| Formula | Space group | System | Theory | Remark | Surface energy [J/m²] |
|---|---|---|---|---|---|
| Ba3O2 | I41md, #109 | (110)-oriented surface, d_slab = 10.9 Å | GGA-PBEsol | - | 0.2 |
| Ti7Co6 | R-3m, #166 | (10-11)-oriented surface, d_slab = 4.2 Å | vdW-DF-C09 | doubtful: it includes the strain energy of another functional's geometry | 3.2 |